Computed values

## gas-phase electron-impact dissociative ionization Pb(OH) + e⁻ → OH⁺ + Pb + 2e⁻
B2GP-PLYP-D3(BJ)//ωB97X-D3(BJ) results
remark: not checked against measurements; an atom's spin-orbit lowering may be too small
thermochemical onset at 0 K: 15.80 eV

## dissociative (e,2e) reaction of gas-phase CH2FCHF2 leading to neutral CHF2CHF and the H⁺ ion, parent molecule: 1,1,2-trifluoroethane
CCSD(T)//ωB97X-D3(BJ) results
thermochemical onset at 0 K: 17.91 eV

## the gas-phase ion-pair formation e⁻ + PCl2(SH) → PCl(SH)⁺ + Cl⁻ + e⁻
CCSD(T)//ωB97X-D3(BJ) results
remark: not checked against measurements
thermochemical onset at 0 K: 7.59 eV

## the gas-phase dissociative ionization e⁻ + PhNMe2 → C7H8N⁺ (SMILES C[N]c1ccccc1) + CH3 + 2 e⁻, parent molecule: N,N-dimethylaniline
B2GP-PLYP-D3(BJ)//ωB97X-D3(BJ) results
remark: this method's mean absolute error is over its lab check's limit
thermochemical onset at 0 K: 10.47 eV

## the gas-phase dissociative ionization e⁻ + POCl → PO⁺ + Cl + 2 e⁻
ωB97M-V//ωB97X-D3(BJ) results
remark: not checked against measurements
thermochemical onset at 0 K: 12.12 eV

## gas-phase dissociative ionization e⁻ + dmamp → (CH3)2NCH2C(O)CH3 + CH3⁺ + 2 e⁻, parent molecule: 1-dimethylamino-2-methyl-2-propoxyl radical
B2GP-PLYP-D3(BJ)//ωB97X-D3(BJ) results
remark: not checked against measurements
thermochemical onset at 0 K: 9.76 eV

## Cl⁻ formation from gaseous MoClBr2 by electron-induced ion-pair dissociation, leaving MoBr2⁺
CCSD(T)//ωB97X-D3(BJ) results
remark: not checked against measurements
thermochemical onset at 0 K: 8.80 eV

## gas-phase ion-pair formation e⁻ + SbH2(tBu) → SbH(tBu)⁺ (rearranged) + H⁻ + e⁻
r²SCAN-D4//ωB97X-D3(BJ) results
remark: not checked against measurements
thermochemical onset at 0 K: 9.62 eV

## gas-phase dissociative electron attachment e⁻ + SiEtF2 → SiF2⁻ + C2H5
CCSD(T)//ωB97X-D3(BJ) results
remark: not checked against measurements
thermochemical onset at 0 K: 1.34 eV

## dissociative (e,2e) reaction of gas-phase SnFI leading to neutral SnF and the I⁺ ion
CCSD(T)//ωB97X-D3(BJ) results
remark: not checked against measurements
thermochemical onset at 0 K: 13.00 eV

## I⁻ formation from gaseous BeI2 by electron-induced ion-pair dissociation, leaving BeI⁺
PBE0-D3(BJ)//ωB97X-D3(BJ) results
remark: not checked against measurements
thermochemical onset at 0 K: 9.33 eV

## electron-impact ion-pair formation from gas-phase Zr(SH) giving Zr⁺ + SH⁻
r²SCAN-D4//ωB97X-D3(BJ) results
remark: not checked against measurements; a ground state's spin is unsure; an atom's spin-orbit lowering may be too small; the neutral has a lower form
thermochemical onset at 0 K: 8.03 eV

## dissociative electron capture by gaseous CoF(CO)2 to give Co(CO)2⁻ and atomic fluorine
CCSD(T)//ωB97X-D3(BJ) results
remark: not checked against measurements; a ground state's spin is unsure
thermochemical onset at 0 K: 3.87 eV

## gas-phase dissociative electron attachment e⁻ + Si(OMe)4 → Si(OMe)3 + OCH3⁻
ωB97M-V//ωB97X-D3(BJ) results
remark: not checked against measurements
thermochemical onset at 0 K: 3.89 eV

## dissociative (e,2e) reaction of gas-phase RuH(PF3)4 leading to neutral Ru(PF3)4 and the H⁺ ion
r²SCAN-D4//ωB97X-D3(BJ) results
remark: not checked against measurements
thermochemical onset at 0 K: 16.39 eV

## the gas-phase dissociative ionization e⁻ + AlH(OEt) → AlH + OEt⁺ (rearranged) + 2 e⁻
r²SCAN-D4//ωB97X-D3(BJ) results
remark: not checked against measurements
thermochemical onset at 0 K: 9.98 eV

## dissociative (e,2e) reaction of gas-phase SiH2(AsH3) leading to neutral SiH(AsH3) and the H⁺ ion
r²SCAN-D4//ωB97X-D3(BJ) results
remark: not checked against measurements
thermochemical onset at 0 K: 16.67 eV

## the gas-phase dissociative electron attachment e⁻ + As(OH)3 → As(OH)2⁻ + OH
ωB97M-V//ωB97X-D3(BJ) results
remark: not checked against measurements
thermochemical onset at 0 K: 3.11 eV

## gas-phase dissociative ionization e⁻ + MoO2(OiPr) → MoO2 + OiPr⁺ (rearranged) + 2 e⁻
PBE0-D3(BJ)//ωB97X-D3(BJ) results
remark: not checked against measurements
thermochemical onset at 0 K: 10.08 eV

## gas-phase ion-pair formation e⁻ + Si(CH2tBu)(OMe)3 → Si(CH2tBu)(OMe)2⁺ + OCH3⁻ + e⁻
B2GP-PLYP-D3(BJ)//ωB97X-D3(BJ) results
remark: not checked against measurements
thermochemical onset at 0 K: 9.31 eV

## the gas-phase dissociative ionization e⁻ + GeH2MeCl → GeHMeCl + H⁺ + 2 e⁻
r²SCAN-D4//ωB97X-D3(BJ) results
remark: not checked against measurements
thermochemical onset at 0 K: 16.99 eV

## dissociative electron capture by gaseous SbF2 to give SbF⁻ and atomic fluorine
ωB97M-V//ωB97X-D3(BJ) results
remark: not checked against measurements
thermochemical onset at 0 K: 3.19 eV

## the gas-phase ion-pair formation e⁻ + WFCl5 → WCl5⁺ + F⁻ + e⁻
PBE0-D3(BJ)//ωB97X-D3(BJ) results
remark: not checked against measurements
thermochemical onset at 0 K: 9.04 eV

## gas-phase dissociative electron attachment e⁻ + GeMe2Cl → GeMeCl + CH3⁻
ωB97M-V//ωB97X-D3(BJ) results
remark: not checked against measurements
thermochemical onset at 0 K: 1.61 eV

## gas-phase dissociative ionization e⁻ + Ni(dmap)2 → Ni(dmap)⁺ + dmap + 2 e⁻, dmap: 1-dimethylamino-2-propoxo
r²SCAN-D4//ωB97X-D3(BJ) results
remark: not checked against measurements
thermochemical onset at 0 K: 10.66 eV

## gas-phase dissociative ionization e⁻ + Si(OH)(OEt) → Si(OEt)⁺ + OH + 2 e⁻
B2GP-PLYP-D3(BJ)//ωB97X-D3(BJ) results
remark: not checked against measurements
thermochemical onset at 0 K: 11.30 eV

## dissociative (e,2e) reaction of gas-phase CF3COOH leading to neutral CF3CO2 and the H⁺ ion, parent molecule: trifluoroacetic acid
B2GP-PLYP-D3(BJ)//ωB97X-D3(BJ) results
remark: this method's mean absolute error is over its lab check's limit
thermochemical onset at 0 K: 18.26 eV

## Cl⁻ production by DEA to gas-phase POCl2 with POCl as the neutral fragment
r²SCAN-D4//ωB97X-D3(BJ) results
remark: not checked against measurements
thermochemical onset at 0 K: -1.60 eV

## e + TiCl3(OH) → Cl + TiCl2(OH)+ + 2e (dissociative ionization, gas phase)
CCSD(T)//ωB97X-D3(BJ) results
remark: not checked against measurements; some of this molecule's thresholds have a large triples correction
thermochemical onset at 0 K: 12.43 eV

## gas-phase dissociative electron attachment e⁻ + MoMeF3 → MoF3 + CH3⁻
PBE0-D3(BJ)//ωB97X-D3(BJ) results
remark: not checked against measurements
thermochemical onset at 0 K: 2.33 eV

## gas-phase dissociative ionization e⁻ + BMeF → BMe + F⁺ + 2 e⁻
CCSD(T)//ωB97X-D3(BJ) results
remark: not checked against measurements
thermochemical onset at 0 K: 23.18 eV

## gas-phase ion-pair formation e⁻ + AlCl(OiPr) → Al(OiPr)⁺ + Cl⁻ + e⁻
ωB97M-V//ωB97X-D3(BJ) results
remark: not checked against measurements
thermochemical onset at 0 K: 7.90 eV